wurtzite AlN in P63mc, Mo on Al's site, charge +2, spin 1/2, about Cs symmetry, nucleus: Al with 4 N at 1.87 to 1.96 Å, 3.2 Å from the atom with the most spin, mean of 2 alike
functional: HSE
remark: the isotropic part lacks core polarization
principal ²⁷Al hyperfine coupling of smallest magnitude: 12.2 MHz
intermediate-magnitude principal value of the ²⁷Al hyperfine tensor: 12.8 MHz
largest-magnitude principal value of the ²⁷Al hyperfine tensor: 18.5 MHz